crystal; functional; remark; result
non-crystalline Si28.8Al5.5O65.8; r2SCAN with HSE06's shift; a learned potential made the glass; "calculated Tauc gap energy E_T 7.08 eV; refractive index at 633 nm 1.489"
amorphous B65Zn27Al8 oxide; r2SCAN with HSE06's shift; a learned potential made the glass; "calculated Tauc gap energy E_T 5.60 eV; refractive index at 633 nm 1.631"
amorphous Sb42Se58; r2SCAN with HSE06's shift; a learned potential made the glass; refractive index at 1550 nm 3.423
a-FeNbB (atomic ratio Fe:Nb:B = 63:13:24); r²SCAN; a learned potential made the glass; "dens. 7.463 g/cm3; average nearest-neighbor bond length 2.499 Å; formation energy per atom -0.00825 eV/atom"
non-crystalline GaSiS2; r2SCAN+rVV10; a learned potential made the glass; "dens. 2.890 g/cm3; E 42.7 GPa; mean coordination 3.18; average nearest-neighbor bond length 2.291 Å; formation energy per atom -0.481 eV/atom"
non-crystalline Ta15.7Nb12.9O71.4; r2SCAN with HSE06's shift; a learned potential made the glass; "calculated Tauc gap energy E_T 4.33 eV; refractive index at 633 nm 2.096"
non-crystalline Pb19.2Bi12.1Te10.4O58.2; r2SCAN with HSE06's shift; a learned potential made the glass; "calculated Tauc gap energy E_T 3.09 eV; refractive index at 633 nm 2.247"
non-crystalline Si18.3La10.9Ti6O64.9; r2SCAN with HSE06's shift; a learned potential made the glass; "calculated Tauc gap energy E_T 4.37 eV; refractive index at 633 nm 1.816"
a-FeCoTa (atomic ratio Fe:Co:Ta = 43:37:20); r²SCAN; a learned potential made the glass; "dens. 10.71 g/cm3; mean coordination 12.6; average nearest-neighbor bond length 2.630 Å; formation energy per atom 0.0669 eV/atom"
amorphous Mg50Al31Si19 oxide; r²SCAN; a learned potential made the glass; formation energy per atom -2.976 eV/atom
a-CoFeB (atomic ratio Co:Fe:B = 51:17:32); r²SCAN; a learned potential made the glass; "dens. 7.768 g/cm3; mean coordination 11.8; average nearest-neighbor bond length 2.350 Å; formation energy per atom -0.0282 eV/atom"
amorphous Si50K26P24 oxide; r2SCAN with HSE06's shift; a learned potential made the glass; "calculated Tauc gap energy E_T 6.64 eV; refractive index at 633 nm 1.460"